We ran optB88-vdW on Pt4Pd5In4 (P-1) and found that its near-Fermi-level density of states (DOS, window half-width ≈ 0.4 eV) is 0.431 states/eV per atom.